Computed values

When TiSeN₂S in #119 is calculated with PBE, the electronic DOS in a window of about ±0.2 eV centered on the Fermi energy is 0.677 states/eV per atom. We ran vdW-DF-cx on Co₂PdNiGe₄ in #6 and found that its average volume per atom is 14 Å^3/atom. We ran SCAN on MoHfS₄ in #65 and found that its electronic DOS in a window of about ±0.2 eV centered on the Fermi energy is 0.773 states/eV per atom. We ran PET-OMat-S (machine-learned potential) on ordered Mg₀.₅Zn₀.₅O in #160 (+2.4% biaxial strain in the (0001) plane) and found that its average volume per atom is 13 Å^3/atom. We ran PBE on CdZn₃STe₃ in #6 (+1% biaxial strain in the (001) plane) and found that its average volume per atom is 29 Å^3/atom. We ran rev-vdW-DF2 on Ge₂BiSb₃S₈ in #160 (remark: doubtful: the gap is so narrow that the bands may be inverted) and found that its CBM effective mass is 0.63 m_0. When FeCo₃ in #25 is calculated with PBE, the unit cell dimension a is 2.515 Å, the b lattice parameter is 4.101 Å, the c-axis lattice parameter is 4.294 Å, the density ρ is 8.726 g/cc, the nearest-neighbor distance averaged over all atoms is 2.480 Å and the smallest separation between any cobalt atom and another atom is 2.473 Å. When BiAsPI in #156 (at 0.5 GPa) is calculated with PBEsol, the change in cell volume is -1.123 %.